Simulation summary

Na2PbHgF8 in P2/m | HSE06 | computed least direct gap: 4.41 eV | computed band gap with spin-orbit coupling: 3.97 eV | computed least direct gap with spin-orbit coupling: 4.30 eV
Os2OF8 in C2/m | HSE06 | computed least direct gap: 3.12 eV
CaHfO3 in P4/mbm | HSE06 | computed least direct gap: 5.27 eV | computed band gap with spin-orbit coupling: 5.16 eV | computed least direct gap with spin-orbit coupling: 5.16 eV
K4ReO5 in I4 | HSE06 | computed least direct gap: 2.17 eV
C12S2Cl10 in C2/c | r²SCAN+rVV10 | computed least direct gap: 2.80 eV
TlHgBr2F in P21/m | HSE06 | computed least direct gap: 3.24 eV | computed band gap with spin-orbit coupling: 2.98 eV | computed least direct gap with spin-orbit coupling: 3.20 eV
Rb2CuInCl6 in Fm-3m | HSE06 | computed least direct gap: 1.25 eV | computed band gap with spin-orbit coupling: 1.24 eV | computed least direct gap with spin-orbit coupling: 1.24 eV
CuSnAsS4 in Imma | r²SCAN | computed least direct gap: 0.69 eV | computed band gap with spin-orbit coupling: 0.30 eV
CdHf(PO4)2 in C2/m | HSE06 | computed least direct gap: 5.85 eV | computed band gap with spin-orbit coupling: 5.62 eV | computed least direct gap with spin-orbit coupling: 5.85 eV
MgIn2SnO6 in R3 | r²SCAN | computed least direct gap: 2.56 eV | computed band gap with spin-orbit coupling: 2.50 eV
PmScS3 in Pnma | HSE06 (remark: 4f levels left out) | computed least direct gap: 2.91 eV
C5H8N2O4S in P21/c | HSE06 | computed least direct gap: 4.77 eV | computed band gap with spin-orbit coupling: 4.76 eV
Rb2InAcCl6 in P21/c | r²SCAN+rVV10 | computed least direct gap: 3.85 eV | computed band gap with spin-orbit coupling: 3.80 eV
Ba3U2O4N3 in Immm | HSE06 | computed least direct gap: 2.32 eV
CaPuF6 in R-3m | r²SCAN+U | computed least direct gap: 2.28 eV | computed band gap with spin-orbit coupling: 2.31 eV
Y3ScTe6 in R-3 | HSE06 | computed least direct gap: 2.11 eV | computed band gap with spin-orbit coupling: 1.82 eV | computed least direct gap with spin-orbit coupling: 1.84 eV
TlHg2InBr8 in P-1 | r²SCAN+rVV10 | computed least direct gap: 2.47 eV | computed band gap with spin-orbit coupling: 2.07 eV
Rb2Ge3Br8 in C2/m | HSE06 | computed least direct gap: 3.54 eV | computed band gap with spin-orbit coupling: 3.39 eV
Sr2RuNbO6 in I4/m | HSE06 | computed least direct gap: 1.26 eV
LiNiPdF6 in P42nm | HSE06 | computed least direct gap: 2.63 eV
SrTi2O5 in C2 | HSE06 | computed least direct gap: 4.18 eV | computed band gap with spin-orbit coupling: 3.55 eV
K5BrO6 in C2/m | HSE06 | computed least direct gap: 2.56 eV | computed band gap with spin-orbit coupling: 2.50 eV
NaReH2Cl8 in P-1 | r²SCAN+rVV10 | computed least direct gap: 0.17 eV | computed band gap with spin-orbit coupling: 0.13 eV
C14H9IN2 in P-1 | r²SCAN+rVV10 | computed least direct gap: 2.20 eV | computed band gap with spin-orbit coupling: 2.15 eV
TlBiVI6 in P312 | r²SCAN+U+rVV10 | computed least direct gap: 2.24 eV | computed band gap with spin-orbit coupling: 1.35 eV
KAuS2 in P4/mbm | HSE06 | computed least direct gap: 2.37 eV | computed band gap with spin-orbit coupling: 2.00 eV | computed least direct gap with spin-orbit coupling: 2.37 eV
C10H9IO2S in P-1 | r²SCAN+rVV10 | computed least direct gap: 3.55 eV | computed band gap with spin-orbit coupling: 3.52 eV
CsNaRhCl6 in P312 | HSE06 | computed least direct gap: 1.53 eV
C12H11ClO4S in P-1 | HSE06 | computed least direct gap: 4.41 eV | computed band gap with spin-orbit coupling: 4.31 eV
NaCd4As3 in R-3m | HSE06 | computed least direct gap: 0.07 eV | computed band gap with spin-orbit coupling: 0.00 eV
VOF2 in Cc | HSE06 | computed least direct gap: 3.27 eV
NaGa(SO4)2 in C2/m | HSE06 | computed least direct gap: 6.82 eV | computed band gap with spin-orbit coupling: 6.57 eV